First-principles data

Q: What does dielectric-dependent r2SCAN hybrid on r2SCAN geometries give for cadmium on the zinc sublattice at the Zn-core 30° Shockley partial dislocation in cubic ZnTe (#216) (Burgers vector 1/6⟨112⟩, line along ⟨110⟩, glide plane (111), core structure: glide set, unreconstructed, one defect per 17.3 Å of line) (remark: the same calculation in r2SCAN missed its lab check in Si)?
A: The defect–dislocation interaction energy at defect charge q = 0, with attraction counted as positive is 0.11 eV.

Task: estimate the HSE06 on r2SCAN geometries result for Ti on Ga's site at the Ga core of the 30° Shockley partial in GaAs (F-43m) (Burgers vector 1/6⟨112⟩, line along ⟨110⟩, glide plane (111), core structure: glide set, with its core atoms paired along the line, one defect per 16.0 Å of line) (remark: the same calculation in r2SCAN missed its lab check in Si).
Answer: binding energy to the dislocation (positive = attractive) at a Fermi level 0.42 eV above the VBM 0.41 eV and binding energy to the dislocation (positive = attractive) at a Fermi level 1.27 eV above the VBM 0.31 eV

Q: What does r²SCAN give for Si-site Mo impurity at the basal 30° Shockley partial dislocation with C core in hexagonal SiC (#186) (4H polytype, Burgers vector 1/3⟨1-100⟩, line along ⟨11-20⟩, glide plane (0001), core structure: glide set, with its core atoms paired along the line, one defect per 12.3 Å of line) (remark: this method missed its lab check in Si)?
A: The binding energy to the dislocation (positive = attractive) at a Fermi level 0.44 eV above the VBM is 1.16 eV and the binding energy to the dislocation (positive = attractive) at a Fermi level 1.85 eV above the VBM is 1.57 eV.

Task: estimate the RPBE on PBEsol geometries result for Y on Nb's site at the 1/2⟨111⟩ screw dislocation in Nb (Im-3m) (Burgers vector 1/2⟨111⟩, line along ⟨111⟩, one defect per 8.5 Å of line) (remark: the same calculation in r2SCAN missed its lab check in other metals).
Answer: E_b to the dislocation, positive if attractive 0.36 eV

Task: estimate the r2SCAN on PBEsol geometries result for Mn_W at the 71° mixed 1/2⟨111⟩ dislocation in cubic W (#229) (b = 1/2⟨111⟩, line direction ⟨111⟩, slip plane (110), defect spacing of 8.2 Å along the line) (remark: this method missed its lab check; relaxed with another moment than this method's).
Answer: E_b to the dislocation, positive if attractive 0.86 eV

Task: estimate the r²SCAN result for the P vacancy at the In-core 30° Shockley partial in cubic InP (#216) (Burgers vector 1/6⟨112⟩, line along ⟨110⟩, glide plane (111), core structure: glide set, with its core atoms paired along the line, one defect per 16.7 Å of line) (remark: this method missed its lab check in Si; the core shifts or is rebuilt, so it depends on the defects' spacing; includes the potential of a charged line, which depends on the cell).
Answer: binding energy to the dislocation (positive = attractive) at a Fermi level 0.56 eV above the VBM 1.09 eV and binding energy to the dislocation (positive = attractive) at a Fermi level 1.01 eV above the VBM 1.00 eV

Q: What does HSE06 on r2SCAN geometries give for Se on N's site at the threading edge (a-type) dislocation in GaN (P63mc) (Burgers vector 1/3⟨11-20⟩, line along [0001], glide plane (1-100), core structure: 5/7 ring, one defect per 10.4 Å of line) (remark: the same calculation in r2SCAN missed its lab check in Si)?
A: The defect–dislocation interaction energy at defect charge q = +1, with attraction counted as positive is 2.28 eV.

Q: What does HSE06 on r2SCAN geometries give for Pd_Ge at the perfect screw dislocation in cubic Ge (#227) (Burgers vector 1/2⟨110⟩, line along ⟨110⟩, core structure: glide set, reconstructed with a double period, one defect per 16.1 Å of line) (remark: the same calculation in r2SCAN missed its lab check in Si; an electronic state is unsure)?
A: The binding energy to the dislocation (positive = attractive) at a Fermi level 0.17 eV above the VBM is 1.56 eV and the binding energy to the dislocation (positive = attractive) at a Fermi level 0.42 eV above the VBM is 1.56 eV.